{"formula": "trigonal intermetallic Ni2Al3", "sg": "P-3m1, no. 164", "case": "randomly distributed O interstitials, 12.0 per 100 lattice sites, begun on the site that a DFT search chose", "xc": "r2SCAN on PBEsol geometries", "remark": "the interstitials may not be on their most stable site; many interstitials left their starting site; not fully relaxed", "g(EF), electronic density of states per atom at the Fermi level [states/(eV atom)]": 0.24}
{"formula": "cubic Mo (molybdenum)", "sg": "Im-3m, no. 229", "case": "free-standing (100) slab, 1.1 nm thick,, 7 atomic layers, with 10.1 Cl atoms/nm² adsorbed in an ordered layer on the top face", "xc": "PBEsol on rescaled r2SCAN geometries", "DOS(EF) normalised by the number of atoms in the conductor [states/(eV atom)]": 0.905}